First-principles data

PET-MAD-S 1.6 (machine-learned potential) gives Ga substituting for Zn (site 3 of 3) in LaYPd5Zn5 (P3m1) (1 in 15) a substitution energy of -0.18 eV.
DFT-PBE predicts that TaNb3N4 (Imm2) (remark: doubtful: it includes the strain energy of another functional's geometry) has an energy of formation of -1.13 eV per atom.
DFT-r2SCAN predicts that NaAg3Ge2S6 (No. 1) has a volume of 22.9 Å³ per atom.
DFT-r2SCAN predicts that the (110) surface of Fe2CoNi (P4/mmm) (4.0 Å film) (remark: doubtful: the cells may differ in a second way, such as a distortion that only some of them made, so their differences needn't come from the stated change) has a work function of 4.84 eV.
Measurements on Nb2O5 (orthorhombic, Pbam) find a band gap of 3.5 eV. GLLB-SC predicts that Nb2O5 (P21/m) has a theoretical smallest direct gap of 5.213 eV.
DFT-r2SCAN gives PtPdGeSi (No. 6) a density of states within about 0.4 eV of the Fermi level of 0.246 states/eV per atom.
DFT-PBE gives Al3Sn(100) surface (No. 139) (8.5 Å thick film) a theoretical band gap of 0.00 eV.
DFT-PBEsol predicts that the neutral V_W defect (next to 4 S and 2 Se) in a sheet of W3S5Se (27 atoms/cell) (remark: doubtful) has a work function of 5.19 eV.
DFT-PBEsol gives TaInS2(11-20) surface (No. 187) (10.0 Å thick film) (remark: doubtful: it includes the strain energy of another functional's geometry) a surface energy of 1.22 J/m².
SevenNet-0 (machine-learned potential) gives ordered Si0.5Ge1.5N2O (No. 1) an energy of formation of -0.87 eV per atom.
DFT-PBEsol gives CdMnSeTe(11-20) surface (No. 160) (4.4 Å thick film) (remark: not the ground state) a surface energy of 0.29 J/m².
DFT (LDA) predicts that TiMo2WFe8 (No. 156) has a density of 10.56 g/cm³, a mean distance to the nearest neighbour of 2.389 Å, a lattice constant a of 4.602 Å, a lattice constant c of 7.458 Å, a mean distance from Mo to its 16 nearest neighbours of 2.719 Å and a mean distance from W to its 16 nearest neighbours of 2.716 Å.
DFT-PBEsol predicts that the neutral V_Zn defect in CdZnSnO4 (No. 74) (28 atoms/cell) has a net spin moment of the cell of 1.999 μB and a largest spin moment on one atom of 0.294 μB.
DFT-r2SCAN gives a vanadium atom occupying a Ta lattice site in ordered Ta0.5Nb0.5N (No. 187) (substitution level 1/9) a lattice constant a of 2.951 Å, a lattice constant c of 5.580 Å, a mean distance from the doped site to its 6 nearest neighbours of 2.176 Å and a change in volume per atom of -0.957 %.
DFT-PBEsol gives ordered Mg0.25Cd0.75Se0.5Te0.5(11-20) surface (No. 156) (6.8 Å thick film) (remark: doubtful: it includes the strain energy of another functional's geometry) a surface energy of 0.37 J/m².
DFT-PBE predicts that ordered In0.6Ga0.4P (No. 119) has a theoretical band gap of 0.71 eV.